First-principles data

Q: What does r²SCAN+rVV10 give for a free-standing (101) slab of polar orthorhombic (Pca21) ZrO₂ with 8 cation layers (polar along c, each face carrying 1 H₂O per 37 Å² cell, with 1 H⁺ fewer on the positive face and 1 more on the negative face) (remark: not checked against measurements)?
A: The surface energy (mean of both faces, relative to the crystal and free H2O at 0 K) is 1.0 J/m², the energy relative to the bulk monoclinic (P21/c) phase and free H2O at 0 K is 329.1 meV per cation, the energy of the crystal that it was cut from relative to the bulk monoclinic (P21/c) phase is 34.8 meV per cation and the energy change from the bare film (per cell, taking up H2O, negative if favorable) is -5.211 eV.

Q: What does r²SCAN on r²SCAN+rVV10 geometries give for a freestanding Hf₀.₅Zr₀.₅O₂ membrane with (001) faces and 6 cation layers, derived from the monoclinic P21/c polymorph (layered Hf/Zr ordering, 1 adsorbed NH₃ per face, 27 Å² surface cell) (remark: not checked against measurements)?
A: The surface energy (mean of both faces, relative to the crystal and free NH3 at 0 K) is 0.8 J/m², the energy relative to the bulk monoclinic (P21/c) phase and free NH3 at 0 K is 231.9 meV per cation, the energy of the crystal that it was cut from relative to the bulk monoclinic (P21/c) phase is 0.3 meV per cation and the energy change from the bare film (per NH3 taken up, negative if favorable) is -1.383 eV.

Task: estimate the r²SCAN on r²SCAN+rVV10 geometries result for a freestanding HfO₂ membrane with (100) faces and 6 cation layers, derived from the monoclinic P21/c polymorph (2 O replaced by NH on each surface per 27 Å² cell) (remark: not checked against measurements).
Answer: surface energy (mean of both faces, relative to the crystal and free NH3 and H2O at 0 K) 3.0 J/m², energy relative to the bulk monoclinic (P21/c) phase and free NH3 and H2O at 0 K 844.5 meV per cation and energy change from the bare film (per O replaced by NH, taking up NH3 and giving off H2O, negative if favorable) 0.866 eV